Simulation summary

surface-hydroxylated m-ZrO2(-111) (4.5 OH_br/nm²), C atom (bonded to 2 F and C) of intact adsorbed hexafluorobutadiene, adsorbed at an areal density of 0.75/nm² by HSE06 ΔSCF on r²SCAN+rVV10 geometries (remark: its lab check passed, but had no case like this) → C 1s core-level binding energy (CLBE, from the surface's pre-adsorption vacuum level, aligned to one measured peak) 294.39 eV
amorphous ternary oxide containing gallium and zinc in a mole ratio of 1 to 2, Zn atom (bonded to 4 O; 2.99 Å from the defect) at an O vacancy (charge +2; the missing O was bonded to 1 Ga and 2 Zn; nearest metals Zn at 2.4 Å, Ga at 2.4 Å, Zn at 3.0 Å, Zn at 3.2 Å and Zn at 3.5 Å) by HSE06 on r²SCAN geometries (remark: such values missed their lab check; a learned potential made the glass) → C_Q(⁶⁷Zn) 35.2 MHz